Calculated properties

Task: estimate the AMSET (r2SCAN's bands fitted to HSE06's, with spin-orbit coupling) result for orthorhombic ZnBe4S5 [Imm2, #44] (temperature: 300, bands: hse06, carriers: holes, doping: 19).
Answer: p-type PF_max (AMSET, 300 K) 11.0 μW/(cm K²) and peak p-type ZT at 300 K with an assumed lattice thermal conductivity 0.28